DFT results

orthorhombic strontium zirconium fluoride (SrZrF6) [Cmme, No. 67], Nb substitutional on Zr (Nb_Zr); r2SCAN with HSE06 band edges; unpaired-electron count n_unp at a net charge of +1 0.00; unpaired-electron count n_unp at a net charge of 0 1; unpaired-electron count n_unp at a net charge of -1 2
orthorhombic intermetallic Y2NbRu2(011) surface [Immm, No. 71], terminated by Y over Ru; r²SCAN; specific surface energy 1.53 J m⁻²
orthorhombic GeAsTe2(001) surface [Pmmm, No. 47], terminated by AsTe over GeTe; r2SCAN+rVV10; workfunction 4.45 eV
Th2O(PO4)2 [Cmce], S on O's site, site 8f at 0 0.05 0.62; r2SCAN with HSE06 band edges (remark: further charges may be stable); unpaired-electron count n_unp at a net charge of +3 1; unpaired-electron count n_unp at a net charge of +2 0.00; unpaired-electron count n_unp at a net charge of 0 0.00; unpaired-electron count n_unp at a net charge of -2 0.00